DFT results

* CH$_{3}$CH(OH)CH$_{2}$NCH$_{2}$* ⟶ CH$_{3}$CH(O)CH$_{2}$NCH$_{2}$* + H* at the Ni-terminated (100) facet of δ-phase Ni$_{2}$Si (lattice constants b < a < c): optB88-vdW//rev-vdW-DF2 (remark: the same calculation in rev-vdW-DF2 missed its lab check) activation barrier from the adsorbed reactant 0.88 eV, energy of the transition state relative to the gas-phase reactant -1.04 eV